Calculated properties

With hybrid DFT (HSE06), we obtain for orthorhombic LiS4UY (Imma, orthorhombic) a theoretical bandgap of 2.2 eV.

Calculations on monoclinic CuPd6Sb (C2/m, monoclinic) with DFT (r2SCAN) yield a theoretical bandgap of 0.0 eV.

Calculations on monoclinic MnNbP (P21/m, monoclinic) with DFT (r2SCAN) yield a theoretical bandgap of 0.0 eV.

With hybrid DFT (HSE06), we obtain for rhombohedral La2Rh9Y (R-3m, rhombohedral) a theoretical bandgap of 0.0 eV.

Calculations on triclinic C22H24N4O4Zn (P-1, triclinic) with hybrid DFT (HSE06) yield a theoretical bandgap of 2.9 eV.

With r2SCAN+rVV10, we obtain for orthorhombic BiIn2Sn (Pmmn, orthorhombic) a theoretical bandgap of 0.0 eV.

Calculations on monoclinic Ba3O6W (C2/m, monoclinic) with GW (G0W0 from r2SCAN) yield a theoretical bandgap of 4.4 eV.

Calculations on cubic AsPdRh (F-43m, cubic) with hybrid DFT (HSE06) yield a theoretical bandgap of 0.0 eV.

With hybrid DFT (HSE06), we obtain for cubic BiPdS (P213, cubic) a theoretical bandgap of 0.0 eV.

Calculations on La3AsS6 (Cmc21) with hybrid DFT (HSE06) yield a theoretical bandgap of 2.6 eV.

With hybrid DFT (HSE06), we obtain for Sr2FeRhO6 (R-3) a theoretical bandgap of 0.1 eV.

With hybrid DFT (HSE06), we obtain for hexagonal MnS8Ta3 (P63mc, hexagonal) a theoretical bandgap of 0.0 eV.

With hybrid DFT (HSE06), we obtain for rhombohedral Cs4F8K3Rb (R-3m, rhombohedral) a theoretical bandgap of 7.5 eV.

With GW (G0W0 from r2SCAN), we obtain for monoclinic BaCu2F8 (C2, monoclinic) a theoretical bandgap of 2.9 eV.

With r2SCAN+U, we obtain for triclinic AlLi2O4V (P-1, triclinic) a theoretical bandgap of 1.4 eV.

With r2SCAN+U, we obtain for trigonal Co2GaLi3O6 (P-3m1, trigonal) a theoretical bandgap of 2.9 eV.

With hybrid DFT (HSE06), we obtain for orthorhombic AlOPYb (Pmc21, orthorhombic) a theoretical bandgap of 1.5 eV.

With DFT (r2SCAN), we obtain for orthorhombic Cl6Na4Pb (Cmcm, orthorhombic) a theoretical bandgap of 4.7 eV.

With DFT (r2SCAN), we obtain for orthorhombic Ca2Ge2Ni2Rh (Pmma, orthorhombic) a theoretical bandgap of 0.0 eV.

With r2SCAN+rVV10, we obtain for triclinic C6H7N2NaO6 (P-1, triclinic) a theoretical bandgap of 3.1 eV.

With hybrid DFT (HSE06), we obtain for orthorhombic Rb2Se3 (Cmc21, orthorhombic) a theoretical bandgap of 1.6 eV.

Calculations on monoclinic Rb2SSe2V (C2/m, monoclinic) with hybrid DFT (HSE06) yield a theoretical bandgap of 2.0 eV.

Calculations on rhombohedral AgBi2K5 (R-3m, rhombohedral) with r2SCAN+rVV10 yield a theoretical bandgap of 0.7 eV.

Calculations on Na2MoF6 (P42/mnm) with hybrid DFT (HSE06) yield a theoretical bandgap of 2.3 eV.